Computed values

## O vacancy near the interface of the (001) face of monoclinic HfO2 on amorphous SiO2, 0.5 Å into the monoclinic HfO2 from interface 2, total charge 0, reaction: the O vacancy + H2 → 2 H on its cations
r2SCAN+rVV10 results
remark: one path at one site in one model; not checked against measurements
reverse reaction barrier: 2.51 eV

## near-surface diffusion of B deeper into Si/Ti-terminated Ti5Si3(0001), 2.1 B atoms/nm², from its most stable site on the surface to that up to 2.15 Å deep
r2SCAN+rVV10 on rescaled rev-vdW-DF2 geometries results
remark: not checked against measurements; the slab may have a lower magnetic state
overall electronic energy barrier (w/o ZPVE): 0.26 eV